{"formula": "Sr2HfSnO6", "sg": "I4/m", "case": "-3% uniaxial strain along [110], other dimensions held", "xc": "r2SCAN", "remark": "doubtful", "hole mass (harmonic mean over directions) [m_e]": 2.006}
{"formula": "perovskite Ti3AlC", "case": "at 6 GPa", "xc": "PBEsol", "density of states within about 0.2 eV of the Fermi level [states/eV per atom]": 0.552, "Drude plasma energy (mean over directions) [eV]": 3.208, "resistivity times mean free path, ρλ (mean over directions) [10⁻¹⁶ Ω m²]": 15.53}
{"formula": "ordered ScIn0.5Ga0.5YN3", "sg": "C2", "xc": "LDA", "remark": "doubtful: it includes the strain energy of another functional's geometry", "formation energy [eV/atom]": -1.5}
{"formula": "CaMgCo2Al8", "sg": "Cmmm", "case": "+2% biaxial strain in the (001) plane", "xc": "PBEsol", "density of states within about 0.4 eV of the Fermi level [states/eV per atom]": 0.295}